compound  case  functional  remark  distance of the departing sulfur atom from the attacked germanium atom [Å]  Ge···F separation of the attacked centre and the guest molecule's F [Å]  F(molecule)–H(transferred) distance [Å]  distance of the transferred hydrogen atom from the leaving sulfur atom [Å]
GeS₂ glass  reaction Ge-S + HF → Ge-F + H-S of one molecule with one Ge-S bond, encounter complex before reaction at one typical 2.27 Å bond, first shell of attacked Ge: 4 S, of departing S: 2 Ge, angle at S 82°  r²SCAN+rVV10  a learned potential made the glass  2.29  3.81  0.96  2.03